Simulation summary

Crystal	Symmetry	Functional	Remark	Energy of mixing from La2CuZnSi2 and La2CuLiSi2 in the P-6m2 structure [meV/atom]
La4Cu2LiZnSi4	Imm2	BEEF-vdW	doubtful: the cell and its end members may not have kept one structure	-1.573